crystal & case & theory & remark & result \\
\hline
(CH₃)₂NNH₂ adsorbed on the Hf/N termination of HfN(100) & - & rev-vdW-DF2 & the program warned about an electronic state & shortest bond from adsorbate N to surface Hf 2.54 Å; longest C-N bond length within the adsorbate 1.48 Å; N-N bond length within the adsorbate 1.47 Å \\
SiH3(NMe2) adsorbed on amorphous HfO2 with 6.7 F per nm² & intact molecule, surface coverage 0.84 nm^-2 & r2SCAN+rVV10 & one small patch, and a learned potential made the glass; the surface is metastable, as it has a lower form & shortest bond from adsorbate N to surface Hf 2.49 Å; largest change in Si-N bond length on adsorption 0.077 Å; largest change in C-N bond length on adsorption 0.037 Å; largest change in Si-H bond length on adsorption -0.015 Å \\
Si-terminated HfSi(210) (lattice constants b < c < a) with adsorbed SiN(CH₃)₂ & - & rev-vdW-DF2 & - & shortest bond from adsorbate N to surface Hf 2.28 Å; shortest bond from adsorbate Si to surface Si 2.40 Å; shortest bond from adsorbate Si to surface Hf 2.72 Å; C-N bond length within the adsorbate 1.48 Å; N-Si bond length within the adsorbate 1.89 Å \\